RuSbS [P2$_1$/c], ε_[010] = -0.75%, uniaxial by HSE06@PBE => calculated E$_g$ (direct) 1.819 eV
NbGaO$_4$ [C2/m], (010) biaxial strain, ε = -0.75% by PBEsol => calculated E$_g$ (direct) 3.824 eV
CoNi$_5$Si$_2$Ge [Amm2], in the unit cell of Pd$_5$CoSi$_2$Ge by PBEsol => calculated bandgap 0.00 eV
Hf$_2$SrBaO$_6$ [Fm-3m] by MS2 => calculated E$_g$ (direct) 3.913 eV
Al$_2$InSc$_2$N$_5$ [Immm], ε_[100] = -1.5%, uniaxial by r2SCAN => lattice parameter along the a axis 3.047 angstrom, b 4.466 angstrom, unit cell dimension c 15.40 angstrom, mass density 5.208 g/cm^3, average nearest-neighbour interatomic distance 2.107 angstrom, minimum first-shell coordination distance d$_{min}$ of Sc 2.116 angstrom
Y$_2$Sr$_2$CP$_2$ [P-6m2] by PBEsol => volume per atom 26.2 Å3/atom
TlLiCl$_3$ [Fm-3m] by LDA => calculated bandgap 0.16 eV
CrCoCl$_6$, sheet, in the unit cell of TiCrCl$_6$ by PBEsol => net magnetic moment μ 0.38 Bohr magnetons per atom
LuCsC$_2$O$_6$ [C2/c], ε_[100] = -1%, uniaxial by r2SCAN+D4 => calculated bandgap 5.01 eV
Pb$_2$SSe, sheet, uniaxial ε = +2% along the shortest lattice translation by LDA => energy difference ΔE with respect to the unstrained lattice 2.316 meV atom⁻¹, 2D uniaxial stress σ (positive in tension) 0.803 N/m
Sn$_5$S$_3$Te$_2$ [R-3m] by SevenNet-l3i5 (machine-learned potential) => stiffness matrix element C44 25.52 GPa
Cu$_2$V$_6$CO [P4/mmm], (001) biaxial strain, ε = -1.5% by PBE => DOS within ~0.2 eV of E$_F$ 1.007 states/eV per atom, energy difference ΔE with respect to the unstrained lattice 6.524 meV atom⁻¹, direction-averaged in-plane stress σ$_{ip}$ (positive for tension) -6.110 GPa
Zn$_2$STe [R3m] by MACE-MPA-0 (machine-learned potential) => bulk modulus B$_0$ 49 GPa
Zn3Bi2S2Cl8 [C2/m] by PBE+D3(BJ) (remark: doubtful) => CBM effective mass 0.70 m_e
Ga$_3$InSb$_4$ [Amm2], at p = 4 GPa by PBE+D3 => volume per atom 29.1 Å3/atom
Al$_5$GaInAs$_7$ [Cm], ε_[010] = +2%, uniaxial by PBE0@PBE => calculated E$_g$ (direct) 2.308 eV